Compound; Case; Method; Remark; Result
(Ba, Mo) co-doped monoclinic HfO₂ (P21/c) with 3.12% Ba and 3.12% Mo on the cation sites; fully relaxed, single Hf₃₀BaMoO₆₄ SQS; DFT-HSE06; not checked against measurements; calculated E_g (counting any defect levels) 2.79 eV
monoclinic (P21/c) ZrO2 with Al on 12.5% of the cation sites and compensating vacancies on 3.12% of the O sites, with the dopants clustered on neighbouring sites; stress-free, Zr28Al4O62 cell; DFT (LDA); not checked against measurements; calculated E_g (counting any defect levels) 3.48 eV
antipolar orthorhombic (Pbca) HfO2 with S on 3.12% of the anion sites; relaxed lattice, Hf₃₂O₆₂S₂ simulation cell; DFT-PBEsol; not checked against measurements; calculated E_g (counting any defect levels) 3.39 eV
Cd-doped layered hexagonal ZnO (25% of cation sites, layers held flat); pinned to the wurtzite polymorph's (0001) surface mesh, biaxial in-plane strain of +2%, cation disorder from a single Zn₃₆Cd₁₂O₄₈ SQS; HSE06 on r2SCAN+rVV10 geometries; this method missed its lab check; calculated E_g (counting any defect levels) 2.24 eV
polar orthorhombic (Pca21) ZrO2 with Al on 6.25% of the cation sites and Cl on 3.12% of the anion sites; stress-free, one quasi-random Zr30Al2O62Cl2 cell; HSE06 on r2SCAN+rVV10 geometries; not checked against measurements; calculated E_g (counting any defect levels) 5.41 eV
zinc blende AlN with Ca on 12.5% of the cation sites and Sn on 12.5% of the cation sites; stress-free, one quasi-random Al36Ca6Sn6N48 cell; HSE06 on r2SCAN+rVV10 geometries; this method missed its lab check; calculated E_g (counting any defect levels) 2.69 eV
Sc- and H-doped o-Hf₀.₅Zr₀.₅O₂ (Pca2₁), Sc on 6.25% of cation sites and H on 3.12% of anion sites; σ = 0, one Hf₁₅Zr₁₅Sc₂O₆₂H₂ SQS supercell, coherent polarization reversal with polar/spacer layer exchange; HSE06 on r2SCAN+rVV10 geometries; another path to the same state is lower; calculated E_g (at the transition state) 5.87 eV
antipolar orthorhombic (Pbca) Hf0.75Zr0.25O2 with Ca on 3.12% of the cation sites and compensating vacancies on 1.56% of the O sites; stress-free, one quasi-random Hf23Zr8CaO63 cell; HSE06 on r2SCAN+rVV10 geometries; not checked against measurements; calculated E_g (counting any defect levels) 5.48 eV
layered hexagonal (held flat) AlN with Mg on 16.7% of the cation sites and Zr on 16.7% of the cation sites; clamped to the wurtzite phase's (0001) plane at 0% biaxial strain, one quasi-random Al32Mg8Zr8N48 cell; DFT-PBEsol; the same calculation in HSE06 missed its lab check; calculated E_g (counting any defect levels) 0.64 eV
La-doped polar orthorhombic HfO₂ (Pca2₁) with La on 6.25% of cation sites and charge-compensating vacancies on 1.56% of O sites; (111) thin film, in-plane biaxial strain +3%, one Hf₃₀La₂O₆₃ quasirandom supercell, homogeneous ferroelectric switching along the Pbcm path in which O²⁻ penetrates the cation planes; HSE06 on r2SCAN+rVV10 geometries; -; calculated E_g (at the transition state) 5.12 eV
(Sr, W) co-doped monoclinic Hf₀.₅Zr₀.₅O₂ (P21/c) with 3.12% Sr and 3.12% W on the cation sites; fully relaxed, single Hf₁₅Zr₁₅SrWO₆₄ SQS; DFT-HSE06; not checked against measurements; calculated E_g (counting any defect levels) 3.83 eV
Ga/Lu co-doped rocksalt AlN with 4.17% Ga and 4.17% Lu on the cation sites; fully relaxed, single Al₄₄Ga₂Lu₂N₄₈ SQS; HSE06 on r2SCAN+rVV10 geometries; this method missed its lab check; calculated E_g (counting any defect levels) 5.24 eV
polar orthorhombic (Pca21) HfO2 with Sn on 6.25% of the cation sites; (111) film at +2% biaxial strain, one quasi-random Hf30Sn2O64 cell, uniform polarization reversal through the tetragonal structure; HSE06 on r2SCAN+rVV10 geometries; the tetragonal structure is distorted; calculated E_g (at the transition state) 5.78 eV
AlN, layered hexagonal, buckling suppressed by constraint, cation-site dopants Li (12.5%) and Ta (12.5%); fully relaxed, single Al₃₆Li₆Ta₆N₄₈ SQS; HSE06 on r2SCAN+rVV10 geometries; this method missed its lab check; calculated E_g (counting any defect levels) 0.89 eV
α-PbO₂-type (TiO₂)_16 cell with Sb occupying 3 and Li occupying 1 of the Ti positions; lowest in energy of the arrangements tried, cell shape and volume relaxed, space group C2; HSE06 on r2SCAN+rVV10 geometries; "not checked against measurements; the α-PbO2-type cell's phonons weren't tested"; calculated E_g 3.94 eV
an SnS-type monolayer of SnGeS2 (Ge and S above, Sn and S below); relaxed from a polar start; HSE06 on r2SCAN+rVV10 geometries; not checked against measurements; calculated E_g 2.04 eV
La-doped polar orthorhombic ZrO₂ (Pca2₁) with La on 6.25% of cation sites and charge-compensating vacancies on 1.56% of O sites; coherent with the (111) plane of the polar phase at +1% biaxial strain, in its own most stable orientation, one SQS supercell (Zr₃₀La₂O₆₃); DFT-PBEsol; not checked against measurements; calculated E_g (counting any defect levels) 3.41 eV
bilayer of H-MoSTe (Te-Mo-S from the bottom) on H-MoSTe (S-Mo-Te from the bottom) in AbA BcB stacking; bottom-up stacking notation, uppercase anions; optB86b-vdW; not checked against measurements; calculated E_g 0.94 eV
magnesium- and tungsten-codoped Hf₀.₅Zr₀.₅O₂, space group Pbcn (No. 60), cation-site fractions 6.25% Mg and 6.25% W; fully relaxed, single Hf₁₄Zr₁₄Mg₂W₂O₆₄ SQS; DFT-PBEsol; not checked against measurements; calculated E_g (counting any defect levels) 2.96 eV
GaN, layered hexagonal, buckling suppressed by constraint, cation-site dopants Zn (16.7%) and Ti (16.7%); pinned to the wurtzite polymorph's (0001) surface mesh, biaxial in-plane strain of +2%, cation disorder from a single Ga₃₂Zn₈Ti₈N₄₈ SQS; DFT-r2SCAN; the same calculation in HSE06 missed its lab check; calculated E_g (counting any defect levels) 1.24 eV
GaN, layered hexagonal, buckling suppressed by constraint, cation-site dopants Li (8.33%) and Hf (16.7%); fully relaxed, single Ga₃₆Hf₈Li₄N₄₈ SQS; HSE06 on r2SCAN+rVV10 geometries; this method missed its lab check; calculated E_g (counting any defect levels) 2.10 eV
(La, Ta) co-doped monoclinic ZrO₂ (P21/c) with 6.25% La and 6.25% Ta on the cation sites; coherent with the (001) plane of the polar phase at +2% biaxial strain, in its own most stable orientation, one SQS supercell (Zr₂₈La₂Ta₂O₆₄); HSE06 on r2SCAN+rVV10 geometries; not checked against measurements; calculated E_g (counting any defect levels) 5.16 eV
polar orthorhombic (Pca21) Hf0.5Zr0.5O2 with Y on 12.5% of the cation sites and compensating vacancies on 3.12% of the O sites; (001) film at -2% biaxial strain, one quasi-random Hf14Zr14Y4O62 cell, uniform polarization reversal with oxygen crossing the cation planes, through Pbcm; HSE06 on r2SCAN+rVV10 geometries; -; calculated E_g (at the transition state) 4.76 eV
wurtzite AlN with Be on 4.17% of the cation sites and Ge on 4.17% of the cation sites; stress-free, one quasi-random Al44Be2Ge2N48 cell, uniform polarization reversal through the layered hexagonal structure; HSE06 on r2SCAN+rVV10 geometries; -; calculated E_g (at the transition state) 4.19 eV
wurtzite AlN with Mg and Zr substituting for 12.5% and 12.5% of all cations, respectively, and occupying entire [0001] cation columns; free of stress, Al₃₆Mg₆Zr₆N₄₈ per cell, easiest unconstrained route found for 180° polarization switching in 48 formula units; HSE06 on r2SCAN+rVV10 geometries; -; calculated E_g (at the transition state) 3.88 eV
non-polar orthorhombic (Pbcn) HfO2 with Se on 3.12% of the anion sites; relaxed lattice, Hf₃₂O₆₂Se₂ simulation cell; r2SCAN+rVV10; not checked against measurements; calculated E_g (counting any defect levels) 3.20 eV
Hf₀.₅Zr₀.₅O₂:(Sr,W) in the polar Pca2₁ phase, on 6.25% and 6.25% of cation sites respectively; fully relaxed, single Hf₁₄Zr₁₄Sr₂W₂O₆₄ SQS; DFT-HSE06; not checked against measurements; calculated E_g (counting any defect levels) 4.16 eV
Y/V co-doped tetragonal ZrO₂ (P42/nmc) with 6.25% Y and 6.25% V on the cation sites; fully relaxed, single Zr₂₈Y₂V₂O₆₄ SQS; HSE06 on r2SCAN+rVV10 geometries; not checked against measurements; calculated E_g (counting any defect levels) 3.98 eV
Ruddlesden-Popper phase Ca₄Hf₃O₁₀; epitaxial (001) film, +2% in-plane biaxial strain, P21/c symmetry; DFT-PBEsol; "not checked against measurements; the Ruddlesden-Popper cell can't hold tilts that may lower it"; calculated E_g 4.27 eV
a bilayer of PtSSe (S-Pt-Se from the bottom) on PtSe2 in AbC BaC stacking; sites lettered from the bottom, anions in capitals, strained to a common lattice; rev-vdW-DF2 with spin-orbit coupling; not checked against measurements; calculated E_g 0.46 eV
GaN (wurtzite), In content 8.33% of cation sites; (0001) layer, +2% biaxial strain, one quasi-random Ga₄₄In₄N₄₈ structure, lowest polarization-inversion path found with no constraint on the path, 48 formula units; HSE06 on r2SCAN+rVV10 geometries; -; calculated E_g (at the transition state) 2.60 eV
bilayer of CdI₂-type ZnBr₂ on ZrS₂ with parallel layers in AbC/AbC stacking; stacking sequence read from the bottom up, capital letters denote anions, lattice-matched by strain; DFT (LDA); not checked against measurements; calculated E_g 1.00 eV